Calculated properties

ordered K₀.₅Li₀.₅C(001) surface (space group Pmmn)
functional: r²SCAN
ionisation energy: 3.29 eV

ordered AlSb₀.₅As₀.₅(110) surface (space group Pmc2₁)
functional: r2SCAN+rVV10
ionisation energy: 5.33 eV

Lu2GeO5 (space group Pnnm), (110) surface
functional: r²SCAN
ionisation energy: 6.23 eV

Cs₃BiSe₃(100) surface (space group P2₁3)
functional: r2SCAN+rVV10
ionisation energy: 3.97 eV

BaHfV₂O₈(101) surface (space group C2/m)
functional: r²SCAN
ionisation energy: 7.10 eV

hexagonal YGaO₃(11-20) surface (space group P6₃cm)
functional: r²SCAN
ionisation energy: 6.09 eV

Ca2TeSe (space group P63/mmc), (10-10) surface
functional: r2SCAN+rVV10
ionisation energy: 4.93 eV

Fe2Mo3O12 (space group Pbcn), (100) surface
functional: r²SCAN
ionisation energy: 7.91 eV

HfSnO₃(0001) surface (space group R-3)
functional: r²SCAN
ionisation energy: 5.35 eV

ordered In₀.₅Ga₀.₅N(11-20) surface (space group R3m)
functional: r²SCAN
ionisation energy: 5.35 eV

quartz-type BPO₄(10-10) surface (space group P3₁21)
functional: r²SCAN
ionisation energy: 9.36 eV

Ga₄V₇O₁₆(0001) surface (space group R-3m)
functional: r²SCAN
ionisation energy: 3.86 eV

AlV2O6F·2H2O (space group C2/m), (100) surface
functional: r2SCAN+rVV10
ionisation energy: 7.39 eV

NaNi₂AlO₆(001) surface (space group P2/m), spin-restricted
functional: r2SCAN+U+rVV10
ionisation energy: 6.89 eV

HfCoAs(110) surface (space group F-43m), spin-restricted
functional: r²SCAN
ionisation energy: 3.89 eV

AlMo(PO₄)₃(001) surface (space group P2₁/c)
functional: r²SCAN
ionisation energy: 8.25 eV

Cu₂MoO₄(001) surface (space group Fddd)
functional: r²SCAN
ionisation energy: 5.48 eV

GeTe(100) surface (space group Pnma)
functional: r2SCAN+rVV10
ionisation energy: 4.51 eV

LiTaN₂(0001) surface (space group R-3m)
functional: r²SCAN
ionisation energy: 3.27 eV

anhydrite (CaSO4) (space group Cmcm), (100) surface
functional: r²SCAN
ionisation energy: 7.75 eV

In₂TeO₅(013) surface (space group Pnma)
functional: r²SCAN
ionisation energy: 6.31 eV

ZnNi₉O₁₀(2-21) surface (space group P-1)
functional: r2SCAN+U
ionisation energy: 5.15 eV

orthorhombic ZnGeN₂(110) surface
functional: r²SCAN
ionisation energy: 5.08 eV

MgO(10-10) surface (space group P6₃/mmc)
functional: r²SCAN
ionisation energy: 5.37 eV
measured: MgO (Fm-3m): ionisation energy 6.7 eV (MIES)